Computed values

At the PBEsol ΔSCF on r2SCAN+rVV10 geometries level, a C atom (in C3H9Si; bonded to 3 H and Si; one of 3 alike) of reacted SiHMe3 (split into C3H9Si (on O) and H (on Zr)) on clean monoclinic ZrO2(-111) surface (adsorption density 0.75 nm⁻²) (remark: not checked against measurements; other products may be lower) shows a core-level C 1s binding-energy shift (relative to C bonded to 3 H and Si in gaseous SiHMe3) of -0.75 eV.